Relaxed structures from a DFT study of these cases:
- an S vacancy with added NH near the interface of amorphous Al2O3 on monolayer MoS2
- an S vacancy near the interface of amorphous Al2O3 on monolayer MoS2

They can include metastable forms and reference structures, such as a clean host or a free molecule. Learned potentials proposed many of the starting structures, and made any amorphous part.

A periodic cell (Al60H9Mo16NO94S31, charge +2), relaxed in r2SCAN+rVV10:
211
Lattice="12.6898 0 0 0 10.9897 0 0 0 19.6064" pbc="T T T"
S 3.457 7.168 1.28
S 3.458 1.66 1.497
S 6.623 1.682 1.498
S 9.793 1.692 1.5
S 1.858 4.415 1.516
S 5.03 4.414 1.482
S 8.2 4.432 1.489
S 11.391 4.428 1.494
S 0.278 7.18 1.468
S 6.623 7.179 1.482
S 9.785 7.195 1.49
S 1.883 9.911 1.508
S 5.045 9.916 1.491
S 8.213 9.938 1.486
S 11.357 9.942 1.495
S 0.259 1.69 1.572
Mo 6.611 3.518 3.049
Mo 1.939 6.299 2.992
Mo 4.967 6.289 2.992
Mo 8.197 6.267 3.037
Mo 11.384 6.273 3.022
Mo 3.466 8.9 3.006
Mo 0.26 9.011 3.028
Mo 6.633 9.009 3.042
Mo 1.872 0.752 3.057
Mo 5.044 0.752 3.05
Mo 8.205 0.771 3.053
Mo 11.369 0.766 3.073
Mo 0.285 3.533 3.089
Mo 3.453 3.495 3.054
Mo 9.79 3.533 3.05
Mo 9.79 9.026 3.053
N 3.456 7.159 3.93
S 0.285 1.68 4.626
S 3.464 1.657 4.602
S 6.618 1.683 4.609
S 9.783 1.702 4.609
S 8.197 4.443 4.607
S 1.902 4.478 4.598
S 5.014 4.46 4.588
S 11.373 4.466 4.595
S 0.316 7.18 4.564
S 6.58 7.175 4.581
S 9.79 7.191 4.584
S 1.877 9.857 4.552
S 5.026 9.879 4.584
S 8.208 9.931 4.615
S 11.381 9.923 4.613
H 11.479 6.547 6.603
H 2.004 10.589 6.583
H 8.218 7.204 6.845
H 9.148 2.007 7.107
H 3.304 2.373 7.274
O 2.327 2.67 7.306
O 11.476 3.458 7.292
O 2.378 10.908 7.418
O 11.292 6.351 7.532
O 10.717 9.073 7.605
O 12.458 0.613 7.834
O 4.783 2.054 7.761
O 8.456 7.038 7.767
O 9.544 1.628 7.898
O 0.903 8.845 7.851
O 6.685 4.586 8.037
O 1.088 5.428 8.038
O 3.896 4.804 8.116
Al 1.446 1.332 8.186
Al 11.347 1.995 8.185
Al 12.073 4.8 8.157
Al 12.139 9.83 8.223
Al 10.141 7.61 8.252
Al 5.3 3.612 8.42
O 2.931 7.61 8.394
Al 2.226 4.064 8.475
Al 1.169 7.188 8.459
Al 2.712 9.45 8.498
O 4.625 9.907 8.46
O 5.712 7.161 8.629
Al 5.228 0.643 8.707
Al 7.176 6.082 8.675
Al 4.112 6.393 8.827
O 6.896 1.08 9.117
O 0.604 2.836 9.125
Al 8.599 1.4 9.416
Al 5.624 8.751 9.42
O 2.439 1.133 9.64
O 11.617 4.876 9.858
O 10.17 7.253 9.929
O 11.003 1.944 9.953
O 0.311 7.323 9.983
O 12.098 9.889 9.998
O 9.446 0.053 10.185
O 5.303 3.39 10.212
O 2.667 3.796 10.165
O 2.248 9.683 10.239
O 6.995 9.353 10.282
O 7.68 6.193 10.364
O 4.926 0.574 10.511
Al 1.658 2.398 10.636
O 3.79 6.16 10.562
O 8.08 2.573 10.659
Al 11.784 3.338 10.733
Al 11.312 0.285 10.823
Al 11.601 6.452 10.806
Al 6.258 1.933 10.895
O 4.739 8.576 10.929
Al 0.666 8.881 10.931
Al 3.198 0.192 10.978
Al 4.049 4.441 11.144
Al 8.327 10.122 11.145
O 0.274 0.894 11.373
Al 8.991 7.176 11.387
Al 3.52 7.555 11.681
O 0.529 3.246 11.825
Al 6.897 5.623 11.835
Al 5.707 9.952 11.809
O 9.259 8.856 11.911
O 7.123 0.184 12.034
O 2.675 1.692 12.134
Al 8.875 3.134 12.101
O 10.584 3.573 12.057
O 10.308 6.256 12.13
O 1.845 7.938 12.128
O 12.643 5.712 12.245
O 5.377 4.966 12.32
O 12.129 8.408 12.3
O 3.985 10.378 12.444
O 10.729 10.849 12.509
O 5.93 2.288 12.658
O 7.76 4.327 12.73
O 2.932 4.38 12.657
O 7.797 6.813 12.792
Al 0.827 1.536 12.912
Al 1.062 4.433 13.099
Al 10.991 4.972 13.136
Al 0.552 7.17 13.143
Al 10.671 9.139 13.106
O 8.879 1.812 13.234
O 6.269 9.023 13.243
O 4.08 7.127 13.359
Al 3.27 2.708 13.635
Al 10.381 1.061 13.723
Al 7.14 1.254 13.664
Al 6.142 3.825 13.729
O 1.484 0.035 13.802
Al 3.221 10.819 13.906
O 12.067 1.558 14.08
O 1.532 2.86 14.134
Al 3.448 5.59 14.051
Al 8.152 5.752 14.167
O 1.624 5.883 14.15
Al 4.979 8.382 14.225
O 12.24 4.362 14.312
O 9.691 4.842 14.353
O 4.391 3.889 14.514
O 9.53 8.646 14.524
O 3.801 1.298 14.686
O 12.175 7.158 14.662
Al 7.55 9.144 14.806
O 7.015 10.91 14.846
O 6.933 2.627 14.863
O 6.6 5.264 14.859
O 11.784 9.738 14.852
O 3.707 9.482 14.964
Al 0.306 10.966 15.093
O 9.855 0.432 15.235
Al 12.65 2.844 15.389
O 6.093 8.24 15.557
Al 0.12 5.659 15.677
O 8.505 6.59 15.785
Al 10.165 7.155 15.812
O 3.698 5.866 15.856
Al 12.608 8.381 15.98
Al 9.973 4.37 16.074
Al 10.082 9.812 16.064
O 10.865 2.837 16.234
O 0.552 1.303 16.259
Al 4.495 4.335 16.28
O 1.179 9.664 16.256
Al 4.146 1.443 16.439
O 11.074 5.703 16.423
O 0.738 4.128 16.482
Al 2.927 9.528 16.542
O 8.31 9.632 16.481
Al 7.09 2.765 16.629
O 1.036 7.022 16.628
Al 7.131 0.03 16.689
Al 9.914 1.418 16.694
Al 7.151 5.524 16.655
O 8.404 4.147 16.828
O 10.983 8.381 16.788
O 5.798 1.323 16.928
O 3.42 3.019 16.854
O 5.972 4.097 17.105
O 3.07 0.204 17.232
O 8.23 1.451 17.174
Al 2.698 6.621 17.15
Al 5.632 8.09 17.247
O 3.694 8.152 17.367
O 10.642 0.023 17.503
Al 2.023 3.827 17.628
Al 1.407 0.776 17.679
O 6.015 9.803 17.746
O 6.379 6.661 17.752
H 11.406 10.912 18.097
O 2.649 5.295 18.255
H 5.427 10.279 18.342
O 1.554 2.359 18.568
H 0.466 9.885 18.763
O 0.42 10.844 18.768
H 0.941 2.394 19.32

A periodic cell (Al60H9Mo16NO94S31, charge +2), relaxed in r2SCAN+rVV10:
211
Lattice="12.6898 0 0 0 10.9897 0 0 0 19.6064" pbc="T T T"
S 3.593 7.064 1.28
S 3.584 1.56 1.501
S 6.756 1.577 1.511
S 9.924 1.588 1.516
S 1.992 4.311 1.525
S 5.163 4.309 1.494
S 8.334 4.326 1.508
S 11.52 4.322 1.506
S 0.407 7.073 1.471
S 6.759 7.072 1.493
S 9.914 7.087 1.502
S 2.007 9.813 1.501
S 5.178 9.813 1.494
S 8.344 9.833 1.497
S 11.479 9.837 1.51
S 0.385 1.589 1.587
Mo 2.074 6.199 2.994
Mo 5.099 6.187 3
Mo 11.514 6.168 3.035
Mo 3.595 8.799 3
Mo 0.393 8.904 3.027
Mo 6.763 8.905 3.049
Mo 2.001 0.649 3.062
Mo 5.171 0.647 3.055
Mo 8.337 0.664 3.068
Mo 11.497 0.663 3.087
Mo 0.416 3.432 3.101
Mo 3.584 3.391 3.064
Mo 6.741 3.412 3.063
Mo 9.924 3.426 3.068
Mo 8.331 6.162 3.054
Mo 9.914 8.914 3.067
N 3.587 7.058 3.933
S 0.416 1.576 4.637
S 3.591 1.55 4.609
S 6.744 1.574 4.62
S 9.915 1.594 4.629
S 8.329 4.335 4.623
S 2.036 4.379 4.605
S 5.144 4.358 4.597
S 11.508 4.368 4.609
S 0.45 7.07 4.562
S 6.708 7.072 4.589
S 9.928 7.08 4.604
S 2.011 9.753 4.553
S 5.151 9.772 4.587
S 8.334 9.823 4.629
S 11.51 9.813 4.618
H 12.655 8.537 6.636
H 1.928 10.331 6.667
H 8.317 6.901 6.769
H 9.234 2.247 7.212
H 3.293 2.284 7.267
O 2.31 2.554 7.28
O 11.37 3.558 7.316
O 0.395 8.77 7.474
O 2.245 10.688 7.51
O 11.594 6.604 7.678
O 8.486 6.867 7.721
O 10.402 9.178 7.658
O 12.364 0.632 7.798
O 4.771 2.021 7.758
O 9.578 1.729 7.947
O 6.627 4.555 7.993
O 1.06 5.353 8.026
O 3.812 4.795 8.079
Al 11.972 4.936 8.108
Al 1.406 1.235 8.173
Al 10.164 7.563 8.199
Al 11.826 9.944 8.216
Al 11.421 2.118 8.26
Al 0.77 7.127 8.287
O 2.677 7.675 8.287
Al 5.226 3.618 8.391
Al 2.149 3.993 8.425
O 4.705 9.885 8.47
Al 7.105 6.054 8.63
O 5.595 7.129 8.588
Al 2.931 9.438 8.62
Al 5.268 0.646 8.72
Al 3.909 6.43 8.741
O 0.555 2.732 9.043
O 6.907 1.107 9.147
Al 8.61 1.462 9.427
Al 5.675 8.685 9.438
O 2.418 1.103 9.627
O 11.586 4.909 9.857
O 10.099 7.293 9.914
O 11.004 1.998 10.028
O 0.264 7.405 9.952
O 12.082 9.941 9.958
O 2.586 3.76 10.128
O 9.447 0.105 10.19
O 5.236 3.399 10.183
O 2.256 9.672 10.247
O 7.592 6.239 10.326
O 7.006 9.351 10.29
O 4.914 0.573 10.509
O 3.665 6.195 10.495
Al 1.567 2.36 10.601
O 8.054 2.632 10.664
Al 11.305 0.328 10.842
Al 11.686 3.433 10.797
Al 11.542 6.511 10.771
Al 6.237 1.98 10.88
O 4.721 8.579 10.91
Al 0.643 8.906 10.915
Al 3.18 0.238 10.999
Al 3.962 4.467 11.087
Al 8.321 10.167 11.139
O 0.3 0.874 11.373
Al 8.938 7.231 11.357
Al 3.467 7.575 11.651
O 0.466 3.251 11.805
Al 6.83 5.67 11.805
Al 5.683 9.986 11.796
O 9.234 8.902 11.917
O 7.102 0.215 12.025
O 2.645 1.716 12.125
Al 8.814 3.189 12.124
O 10.51 3.653 12.1
O 10.262 6.328 12.122
O 1.804 7.97 12.125
O 12.59 5.748 12.223
O 5.306 5.003 12.26
O 12.098 8.458 12.284
O 3.955 10.395 12.44
O 10.707 10.892 12.511
O 5.896 2.325 12.637
O 2.87 4.414 12.62
O 7.69 4.383 12.726
O 7.737 6.86 12.757
Al 0.796 1.561 12.916
Al 1.008 4.463 13.072
Al 10.938 5.062 13.148
Al 0.507 7.203 13.125
Al 10.64 9.174 13.108
O 8.836 1.855 13.241
O 6.226 9.06 13.236
O 4.038 7.156 13.331
Al 3.224 2.748 13.61
Al 10.338 1.1 13.723
Al 7.094 1.293 13.656
Al 6.086 3.87 13.704
O 1.452 0.072 13.813
Al 3.188 10.855 13.901
Al 3.392 5.626 14.023
O 12.025 1.595 14.068
O 1.486 2.897 14.115
Al 8.082 5.816 14.15
O 1.573 5.913 14.127
Al 4.928 8.413 14.207
O 12.187 4.403 14.3
O 9.629 4.921 14.35
O 4.336 3.936 14.481
O 9.482 8.682 14.524
O 12.123 7.187 14.639
O 3.769 1.341 14.665
O 6.874 2.673 14.847
O 6.531 5.316 14.837
Al 7.497 9.184 14.8
O 11.741 9.767 14.833
O 6.964 10.951 14.838
O 3.659 9.511 14.953
Al 0.263 0.003 15.093
O 9.815 0.464 15.232
Al 12.597 2.881 15.377
O 6.037 8.28 15.547
Al 0.065 5.691 15.663
O 3.641 5.908 15.831
O 8.429 6.647 15.776
Al 10.097 7.194 15.805
Al 12.554 8.41 15.963
Al 9.914 4.412 16.061
Al 10.028 9.845 16.061
O 10.806 2.877 16.212
O 1.126 9.693 16.249
O 0.496 1.337 16.256
Al 4.441 4.379 16.252
Al 4.099 1.486 16.422
O 11.016 5.744 16.414
O 0.683 4.16 16.47
Al 2.876 9.564 16.529
O 8.257 9.675 16.476
Al 7.036 2.81 16.614
Al 7.087 5.571 16.64
O 0.981 7.053 16.608
Al 7.078 0.074 16.681
Al 9.867 1.455 16.688
O 3.367 3.062 16.824
O 8.344 4.195 16.81
O 10.932 8.415 16.776
O 5.749 1.369 16.918
O 5.914 4.14 17.083
Al 2.644 6.657 17.131
O 3.022 0.244 17.205
O 8.181 1.496 17.158
Al 5.572 8.13 17.236
O 3.637 8.188 17.356
O 10.597 0.06 17.497
Al 1.973 3.863 17.612
Al 1.362 0.811 17.672
O 6.314 6.701 17.743
O 5.954 9.847 17.727
H 11.347 10.94 18.106
O 2.594 5.333 18.236
H 5.372 10.321 18.33
O 1.52 2.393 18.554
H 0.449 9.903 18.749
O 0.41 10.861 18.773
H 0.956 2.419 19.344

A periodic cell (Al60H9Mo16NO94S31, charge +2), relaxed in HSE06+D3(BJ):
211
Lattice="12.6898 0 0 0 10.9897 0 0 0 19.6064" pbc="T T T"
S 3.445 7.207 1.312
S 3.449 1.698 1.518
S 6.612 1.722 1.517
S 9.785 1.734 1.519
S 1.851 4.456 1.539
S 5.017 4.455 1.507
S 8.19 4.473 1.508
S 11.383 4.47 1.516
S 0.271 7.221 1.497
S 6.611 7.219 1.506
S 9.777 7.235 1.511
S 1.871 9.947 1.533
S 5.034 9.952 1.515
S 8.205 9.978 1.505
S 11.349 9.983 1.516
S 0.253 1.733 1.582
Mo 6.601 3.558 3.049
Mo 1.931 6.34 3.003
Mo 4.954 6.33 3.002
Mo 8.188 6.307 3.038
Mo 11.376 6.313 3.028
Mo 3.455 8.937 3.016
Mo 0.248 9.053 3.035
Mo 6.626 9.05 3.044
Mo 1.862 0.792 3.056
Mo 5.033 0.79 3.05
Mo 8.196 0.813 3.051
Mo 11.361 0.808 3.07
Mo 3.443 3.53 3.057
Mo 0.277 3.572 3.087
Mo 9.781 3.573 3.051
Mo 9.782 9.067 3.054
N 3.445 7.199 3.922
S 1.862 9.905 4.538
S 0.275 1.72 4.602
S 3.454 1.692 4.584
S 6.608 1.723 4.587
S 9.773 1.742 4.587
S 1.891 4.508 4.581
S 5.005 4.493 4.569
S 8.188 4.482 4.587
S 11.364 4.503 4.579
S 0.301 7.222 4.551
S 6.576 7.217 4.562
S 9.781 7.23 4.566
S 5.022 9.922 4.567
S 8.2 9.975 4.594
S 11.368 9.968 4.595
H 11.448 6.481 6.594
H 1.999 10.583 6.595
H 8.223 7.186 6.848
H 9.13 1.955 7.092
H 3.293 2.36 7.297
O 2.323 2.655 7.326
O 11.489 3.432 7.291
O 2.358 10.895 7.433
O 11.283 6.309 7.526
O 10.734 9.04 7.614
O 12.451 0.599 7.842
O 4.782 2.047 7.771
O 8.456 7.022 7.767
O 9.53 1.607 7.89
O 0.906 8.827 7.864
O 6.665 4.589 8.04
O 1.088 5.412 8.047
O 3.889 4.795 8.125
Al 1.433 1.322 8.202
Al 11.329 1.972 8.173
Al 12.08 4.768 8.162
Al 10.15 7.579 8.248
Al 12.143 9.811 8.233
Al 5.292 3.604 8.428
O 2.926 7.597 8.406
Al 2.226 4.05 8.488
Al 1.169 7.17 8.467
Al 2.697 9.439 8.509
O 4.612 9.906 8.459
O 5.703 7.157 8.631
Al 5.22 0.639 8.715
Al 7.165 6.079 8.675
Al 4.108 6.382 8.835
O 6.889 1.075 9.125
O 0.604 2.83 9.141
Al 8.597 1.385 9.417
Al 5.602 8.747 9.417
O 2.43 1.12 9.649
O 10.988 1.926 9.935
O 11.618 4.846 9.856
O 10.169 7.219 9.922
O 0.296 7.304 9.979
O 12.104 9.882 10.004
O 9.437 0.035 10.178
O 5.304 3.378 10.212
O 2.675 3.778 10.169
O 2.234 9.675 10.245
O 6.968 9.355 10.276
O 7.672 6.187 10.36
O 4.92 0.561 10.512
Al 1.662 2.389 10.643
O 8.085 2.564 10.647
O 3.788 6.146 10.564
Al 11.801 3.301 10.719
Al 11.309 0.276 10.814
Al 11.595 6.419 10.795
Al 6.267 1.922 10.884
O 4.718 8.57 10.921
Al 0.657 8.855 10.926
Al 3.192 0.178 10.975
Al 4.054 4.428 11.141
Al 8.314 10.105 11.131
O 0.251 0.919 11.363
Al 8.994 7.153 11.378
Al 3.509 7.544 11.671
O 0.538 3.245 11.822
Al 6.9 5.61 11.829
Al 5.699 9.956 11.783
O 9.252 8.838 11.884
O 7.123 0.177 12.015
O 10.593 3.548 12.038
O 2.669 1.677 12.133
Al 8.883 3.12 12.086
O 10.308 6.234 12.118
O 1.833 7.914 12.111
O 12.635 5.694 12.232
O 5.38 4.957 12.31
O 12.127 8.394 12.292
O 3.979 10.369 12.433
O 10.727 10.831 12.491
O 5.943 2.278 12.638
O 2.934 4.365 12.65
O 7.764 4.313 12.707
O 7.803 6.794 12.779
Al 0.821 1.535 12.903
Al 1.061 4.423 13.092
Al 10.996 4.946 13.111
Al 0.541 7.149 13.123
Al 10.664 9.124 13.078
O 8.887 1.796 13.212
O 6.266 9.02 13.21
O 4.072 7.122 13.345
Al 7.148 1.248 13.634
Al 3.258 2.703 13.626
Al 10.385 1.045 13.699
Al 6.145 3.808 13.705
O 1.474 0.03 13.781
Al 3.208 10.825 13.883
Al 3.448 5.578 14.027
O 12.063 1.546 14.064
O 1.525 2.851 14.122
Al 8.162 5.722 14.14
O 1.622 5.874 14.123
Al 4.969 8.393 14.186
O 12.24 4.349 14.294
O 9.695 4.811 14.322
O 4.394 3.872 14.489
O 9.53 8.635 14.491
O 12.166 7.143 14.638
O 3.79 1.295 14.666
O 6.937 2.612 14.833
O 6.608 5.242 14.829
Al 7.541 9.142 14.767
O 11.782 9.728 14.832
O 7.013 10.902 14.808
O 3.7 9.485 14.933
Al 0.3 10.956 15.071
O 9.855 0.418 15.205
Al 12.641 2.832 15.37
O 6.086 8.238 15.511
Al 0.112 5.646 15.652
O 8.519 6.561 15.746
O 3.691 5.84 15.827
Al 10.172 7.139 15.767
Al 12.601 8.369 15.948
Al 9.969 4.358 16.043
Al 10.077 9.794 16.024
O 0.545 1.291 16.236
O 10.856 2.823 16.21
Al 4.499 4.319 16.247
O 1.174 9.649 16.226
Al 4.142 1.433 16.414
O 11.071 5.687 16.393
O 8.304 9.623 16.435
O 0.731 4.115 16.457
Al 2.919 9.519 16.506
Al 7.127 0.021 16.644
Al 7.089 2.752 16.593
Al 7.153 5.505 16.615
O 1.03 7.01 16.592
Al 9.907 1.401 16.66
O 3.423 3.011 16.83
O 8.402 4.13 16.796
O 10.975 8.364 16.752
O 5.794 1.307 16.892
O 8.224 1.436 17.136
O 5.974 4.08 17.071
Al 2.689 6.605 17.109
O 3.061 0.194 17.199
Al 5.629 8.075 17.196
O 3.687 8.136 17.317
O 10.629 0.009 17.473
Al 2.023 3.82 17.593
Al 1.403 0.771 17.652
O 6.377 6.649 17.695
O 6.016 9.781 17.706
H 11.398 10.906 18.054
O 2.634 5.29 18.22
H 5.441 10.249 18.314
O 1.559 2.354 18.54
O 0.42 10.849 18.745
H 0.478 9.896 18.759
H 0.953 2.388 19.292

A periodic cell (Al60H9Mo16NO94S31, charge +2), relaxed in HSE06+D3(BJ):
211
Lattice="12.6898 0 0 0 10.9897 0 0 0 19.6064" pbc="T T T"
S 3.563 7.149 1.326
S 3.558 1.643 1.534
S 6.729 1.664 1.542
S 9.898 1.677 1.547
S 5.133 4.397 1.53
S 8.307 4.414 1.538
S 11.495 4.411 1.54
S 0.382 7.16 1.514
S 6.729 7.16 1.53
S 9.888 7.175 1.537
S 1.98 9.895 1.542
S 5.151 9.895 1.532
S 8.32 9.92 1.531
S 11.454 9.925 1.544
S 0.361 1.678 1.609
S 1.965 4.397 1.559
Mo 2.048 6.284 3.018
Mo 5.068 6.274 3.022
Mo 3.567 8.881 3.025
Mo 0.363 8.993 3.048
Mo 1.973 0.737 3.074
Mo 5.144 0.732 3.068
Mo 8.311 0.753 3.079
Mo 11.472 0.752 3.097
Mo 0.389 3.518 3.112
Mo 3.557 3.473 3.077
Mo 6.714 3.499 3.074
Mo 9.898 3.514 3.08
Mo 8.304 6.25 3.067
Mo 11.487 6.254 3.052
Mo 6.739 8.993 3.066
Mo 9.89 9.003 3.082
N 3.56 7.143 3.938
S 3.565 1.634 4.601
S 0.388 1.663 4.626
S 6.718 1.661 4.61
S 9.888 1.683 4.619
S 5.117 4.437 4.59
S 8.302 4.421 4.614
S 2.008 4.455 4.601
S 11.48 4.452 4.607
S 0.416 7.158 4.559
S 6.687 7.161 4.583
S 9.901 7.166 4.598
S 1.979 9.848 4.551
S 5.13 9.863 4.584
S 8.311 9.914 4.622
S 11.481 9.906 4.614
H 0.01 8.514 6.648
H 1.961 10.327 6.679
H 8.338 6.869 6.785
H 9.241 2.216 7.224
H 3.295 2.261 7.299
O 2.319 2.528 7.309
O 11.393 3.524 7.326
O 0.412 8.737 7.498
O 2.248 10.664 7.536
O 11.611 6.564 7.692
O 8.499 6.838 7.733
O 10.429 9.137 7.675
O 12.374 0.606 7.818
O 4.781 2.003 7.778
O 9.583 1.704 7.959
O 6.622 4.544 8.009
O 1.074 5.323 8.045
O 3.817 4.773 8.102
Al 11.991 4.897 8.121
Al 1.41 1.213 8.198
Al 10.186 7.526 8.211
Al 11.844 9.913 8.232
Al 11.426 2.089 8.269
Al 0.773 7.092 8.305
O 2.684 7.649 8.312
Al 5.232 3.597 8.411
Al 2.161 3.966 8.45
O 4.702 9.869 8.479
Al 7.109 6.037 8.642
O 5.598 7.112 8.6
Al 2.93 9.413 8.642
Al 5.27 0.629 8.739
Al 3.915 6.406 8.761
O 0.565 2.709 9.066
O 6.91 1.087 9.163
Al 8.617 1.434 9.439
Al 5.665 8.668 9.446
O 2.424 1.078 9.645
O 11.598 4.872 9.863
O 10.107 7.248 9.919
O 11.01 1.966 10.031
O 0.261 7.374 9.963
O 12.097 9.918 9.971
O 2.601 3.727 10.145
O 9.449 0.076 10.194
O 5.247 3.373 10.195
O 7.594 6.22 10.333
O 6.989 9.34 10.297
O 2.252 9.652 10.262
O 4.919 0.545 10.522
O 3.674 6.166 10.51
Al 1.578 2.333 10.618
O 8.068 2.608 10.664
Al 11.319 0.303 10.846
Al 11.707 3.394 10.797
Al 11.547 6.47 10.772
Al 6.256 1.955 10.882
O 4.708 8.56 10.908
Al 0.646 8.869 10.923
Al 3.184 0.21 11.008
Al 3.975 4.439 11.095
Al 8.32 10.14 11.136
O 0.303 0.867 11.377
Al 8.95 7.197 11.361
Al 3.466 7.55 11.652
O 0.48 3.23 11.812
Al 6.841 5.644 11.81
Al 5.686 9.976 11.781
O 9.237 8.872 11.903
O 7.112 0.195 12.018
O 2.651 1.687 12.136
Al 8.83 3.162 12.121
O 10.523 3.623 12.09
O 10.274 6.299 12.124
O 1.803 7.934 12.12
O 12.593 5.714 12.221
O 5.318 4.979 12.262
O 12.106 8.431 12.286
O 3.96 10.372 12.442
O 10.716 10.859 12.505
O 5.919 2.301 12.629
O 2.88 4.384 12.624
O 7.704 4.355 12.715
O 7.751 6.828 12.756
Al 0.803 1.542 12.919
Al 1.015 4.436 13.074
Al 10.952 5.028 13.136
Al 0.508 7.168 13.115
Al 10.644 9.144 13.093
O 8.854 1.827 13.23
O 6.232 9.043 13.215
O 4.04 7.138 13.327
Al 7.112 1.272 13.639
Al 3.223 2.728 13.612
Al 10.352 1.068 13.71
Al 6.098 3.84 13.692
O 1.454 0.052 13.809
Al 3.188 10.846 13.89
Al 3.401 5.6 14.008
O 12.031 1.57 14.061
O 1.489 2.874 14.113
Al 8.099 5.774 14.135
O 1.58 5.889 14.11
Al 4.928 8.41 14.18
O 12.196 4.376 14.292
O 9.642 4.88 14.332
O 4.349 3.906 14.467
O 9.493 8.655 14.503
O 12.125 7.159 14.625
O 3.77 1.324 14.658
O 6.888 2.645 14.828
O 6.547 5.281 14.82
Al 7.496 9.167 14.773
O 11.749 9.743 14.826
O 6.972 10.93 14.812
O 3.662 9.501 14.935
Al 0.268 10.968 15.086
O 9.823 0.435 15.212
Al 12.598 2.855 15.368
O 6.04 8.265 15.512
Al 0.067 5.665 15.648
O 8.45 6.606 15.75
O 3.645 5.869 15.811
Al 10.111 7.164 15.773
Al 12.557 8.383 15.943
Al 9.92 4.386 16.041
Al 10.033 9.814 16.032
O 0.498 1.313 16.244
O 10.806 2.849 16.198
Al 4.455 4.35 16.23
O 1.13 9.665 16.234
Al 4.105 1.462 16.409
O 11.022 5.715 16.393
O 8.261 9.651 16.441
O 0.686 4.134 16.455
Al 2.877 9.542 16.506
Al 7.084 0.049 16.648
Al 7.045 2.782 16.589
Al 7.099 5.538 16.613
O 0.985 7.027 16.583
Al 9.868 1.424 16.663
O 3.38 3.04 16.81
O 8.352 4.164 16.79
O 10.934 8.385 16.751
O 5.755 1.338 16.894
O 8.184 1.467 17.131
O 5.925 4.109 17.061
Al 2.646 6.628 17.1
O 3.022 0.222 17.186
Al 5.579 8.102 17.196
O 3.64 8.16 17.318
O 10.592 0.033 17.478
Al 1.984 3.844 17.587
Al 1.368 0.797 17.657
O 6.319 6.674 17.697
O 5.968 9.809 17.702
H 11.35 10.924 18.072
O 2.592 5.315 18.21
H 5.406 10.273 18.326
O 1.535 2.379 18.538
H 0.466 9.912 18.766
O 0.411 10.865 18.763
H 0.976 2.406 19.325
